Computed values

| Formula | Symmetry | System | Theory | Distance between the Fe-Fe neighbours that the load stretches most (at 0% shear strain) [Å] | Distance between the Fe-Fe neighbours that the load stretches most (at 1.4% shear strain) [Å] | Distance between the Fe-Fe neighbours that the load stretches most (at 3.5% shear strain) [Å] | Distance between the Fe-Fe neighbours that the load stretches most (at 7% shear strain) [Å] | Distance between the Fe-Fe neighbours that the load stretches most (at 10.5% shear strain) [Å] | Distance between the Fe-Fe neighbours that the load stretches most (at 14% shear strain) [Å] |
|---|---|---|---|---|---|---|---|---|---|
| Fe | Im-3m | in shear on (123) along [-1-11], other stresses relaxed | DFT (PBEsol) | 2.788 | 2.809 | 2.842 | 2.900 | 2.960 | 3.023 |